DFT results

Crystal; Case; Functional; Effective coordination number of Ba; Mean bond length of Ba [Å]; Effective coordination number of Hf; Mean bond length of Hf [Å]; Effective coordination number of Zr; Mean bond length of Zr [Å]
Hf0.5Zr0.5O2 (polar orthorhombic Pca2₁) doped with Ba on 3.12% of the cation sublattice and charge-balanced by vacancies on 1.56% of O sites; -1% biaxial strain relative to the polar phase's (001) plane, lowest-energy orientation for this phase, one Zr16Hf15BaO63 SQS cell; r2SCAN+rVV10; 7.0; 2.588; 6.7; 2.122; 6.6; 2.136